Rb3Ce2YTe6 (space group C2/m, #12); r2SCAN+rVV10; conduction-band density-of-states effective mass: 21 m0; N_C (300 K): 2.4e+21 cm⁻³; energy separation to the next conduction band of the same spin: 0.00 eV; hole DOS mass m_dh: 29 m0; N_v at 300 K: 3.9e+21 cm⁻³; energy offset ΔE to the next same-spin valence band: 0.76 eV
Pd9AuZn2 (space group P4/mmm); DFT-r2SCAN; total DOS at the Fermi energy calculated with SOC: 0.94 per eV per atom
Er2Mo3Si4 (space group P2_1/c, #14); DFT-r2SCAN (remark: 4f levels left out); calculated energy band gap: 0.0 eV
Ca3Pd4Al2 (space group C2/m, #12); DFT-r2SCAN; bare intraband plasma frequency ħω_p: 4.77 eV; smallest eigenvalue of the unscreened plasma frequency tensor: 2.97 eV; lowest-energy plasmon: 7.33 eV; quasi-static Q_LSPR (−ε_1/ε_2) at 633 nm: 1.1; opaque-surface solar absorptance α_sol: 33 %; visible transmittance T_vis at a film thickness of 10 nm: 49 %
PH4Cl (space group P4/nmm); DFT-HSE06; calculated energy band gap: 5.8 eV
Sc4Pd2PtAu (space group R-3m, #166); DFT-r2SCAN; hyperbolic bandwidth: 0.00 eV; mean imaginary part of the interband dielectric function from 800 to 2500 nm: 18
TlAc2OsO8 (space group P-1, #2); DFT-r2SCAN; net magnetization: 0.0 μ_B/atom
La6AlSe5 (space group C2/m, #12); r2SCAN+rVV10; mean atomic volume: 29 Å³ per atom